First-principles data

hybrid DFT (HSE06) gives Mg2CdHgZnTe5 [Cm] a computed smallest direct gap of 1.910 eV.
hybrid DFT (HSE06) predicts that NaCsSe [P-6m2] has a computed smallest direct gap of 2.556 eV, a hole mass (harmonic mean over directions) of 0.811 m_e, a shear modulus (Hill average) of 8.93 GPa, a Young's modulus (Hill average) of 22.80 GPa, an elastic constant C11 of 38.29 GPa and an elastic constant C12 of 18.70 GPa.
hybrid DFT (HSE06) gives hafnium disulfide (HfS2) [P21/c] a computed smallest direct gap of 2.029 eV.
DFT (LDA) predicts that As2O3 [Fdd2] has a computed smallest direct gap of 3.779 eV. When As2O3 (monoclinic, P21/c) is measured, the band gap is 4.0 eV.